With r2SCAN+rVV10, we obtain for the (001) surface of Ti3BeP2 (Pnma) an electron work function of 4.25 eV.